Within HSE06 on r2SCAN geometries, an O atom (bonded to 1 In and 2 Ga; 3.32 Å from the defect) at an O vacancy holding two H (charge 0; as two H on metals; the missing O was bonded to 1 In and 2 Ga; nearest metals Ga at 1.8 Å, In at 2.2 Å, Ga at 2.4 Å, Ga at 3.4 Å and Ga at 3.8 Å) in In-Ga-Zn oxide (amorphous, 2:3:1 metal atomic ratio) (remark: such values missed their lab check; a learned potential made the glass) is found to have a C_Q(¹⁷O) of 2.99 MHz.
An O atom (bonded to 2 In and 1 Ga; 2.91 Å from the defect) at an O vacancy holding two H (charge 0; as two H on metals; the missing O was bonded to 2 In and 2 Ga; nearest metals Ga at 2.0 Å, Ga at 2.0 Å, In at 2.6 Å, In at 2.6 Å and Ga at 3.5 Å) in amorphous In-Ga oxide (In:Ga = 2:1) was studied in LAK on r2SCAN geometries (remark: such values missed their lab check; a learned potential made the glass), where its C_Q(¹⁷O) equals 4.88 MHz.